Simulation summary

With rev-vdW-DF2//r2SCAN+rVV10, we obtain for the etch step *NH + HBr(g) → Br (held as an anion, near the surface but with no covalent bond to it) + *NH-H (HBr splitting its H-Br bond) on OH- and H-covered (10-10) face of GaN (one OH on each topmost gallium, one H on each topmost nitrogen) (0.99 nm² supercell) (remark: not checked against measurements; other bonds change too) a reaction energy (from the separated reactants to the product) of -0.98 eV. With r2SCAN+rVV10, we obtain for polar orthorhombic (Pca21) ZrO₂ with Ba on 6.25% of the cation sites and compensating vacancies on 3.12% of the O sites ((111) film, +2% biaxial strain, one Zr₃₀Ba₂O₆₂ SQS) (remark: the polar phase is strongly distorted) a mean Born effective charge of Ba of 2.82 e, a mean Born effective charge of Zr of 5.34 e and a mean Born effective charge of O of -2.67 e. With PBE0-D3(BJ)//ωB97X-D3(BJ), we obtain for gaseous AsCl2 (name: arsenic dichloride) (remark: not checked against measurements) a vertical ionization energy of 8.79 eV, an adiabatic ionization energy of 8.67 eV and a vertical electron affinity of 1.45 eV. Calculations on Pt₂Si₃ in P6₃/mmc with optB88-vdW//rev-vdW-DF2 (remark: has imaginary modes) yield a formation energy of -0.43 eV per atom.